DFT results

Compound & Symmetry & Theory & Mean bond length between the Rb site and its 9 nearest neighbours [Å] \\
\hline
RbTe₃ (rubidium telluride) & C2/m, monoclinic & DFT (PBEsol) & 3.833 \\